| Compound | System | Functional | Remark | q_Bader of the reacting Al atom at the transition state [e] | q_Bader of the reacting O atom at the transition state [e] | q_Bader of the reacting P atom at the transition state [e] | q_Bader of the reacting H atom at the transition state [e] |
|---|---|---|---|---|---|---|---|
| amorphous Al2O3 with 7.2 OH per nm² | reaction PH3 → PH2* + H* (with the H going to the surface's O), 1.11 nm² cell | r2SCAN+rVV10 | one patch of a glass that a learned potential made; other bonds change too; the slab has a lower form | 2.58 | -1.57 | 0.50 | 0.38 |